First-principles data

C6H4Ag2N8 [Pna2_1, orthorhombic] by r²SCAN+rVV10 => elastic constant (C44) 6.3 GPa, elastic constant (C55) 10.4 GPa, elastic constant (C66) 1.9 GPa
CrIrF6 [R-3] by r²SCAN+U => electron mass (in the ab plane) 3.1 m_e, electron mass (along c) 3.1 m_e
Ag1 La1 Sr2 Te4 [P2/m, monoclinic] by r²SCAN+SOC => valence spin splitting 0.00 meV, valence spin splitting coefficient α 0.00 eV Å, conduction spin splitting 0.00 meV, conduction spin splitting coefficient α 0.00 eV Å
C1 Mn1 Pd1 Sc2 [P4/mmm, tetragonal] by DFT (r2SCAN) => field gradient Vzz (Sc) -9.35 ×10²¹ V/m², field gradient's asymmetry (Sc) 0.24, quadrupole coupling size (Sc) 49.8 MHz, highest NQR line (Sc) 10.6 MHz, field gradient Vzz (Mn) -16.8 ×10²¹ V/m², field gradient's asymmetry (Mn) 0.03
Ir1 Ta2 V3 [P6_3/mmc, hexagonal] by DFT (r2SCAN) => mean Bader basin volume (Ta) 16.2 Å³, mean Bader basin volume (V) 11.8 Å³, mean Bader basin volume (Ir) 22.4 Å³
iridium tetrafluoride (IrF4) [Cmce, orthorhombic] by r²SCAN+rVV10 => other spins edge below the valence band top 0.26 eV, other spins edge above the conduction band bottom 0.69 eV
As4 Cu4 Sr3 [P-3m1, trigonal] by DFT (r2SCAN) => bulk modulus 66 GPa
Pt5 Sc4 Sr1 [P4/mmm, tetragonal] by DFT (r2SCAN) => formation energy -1.22 eV/atom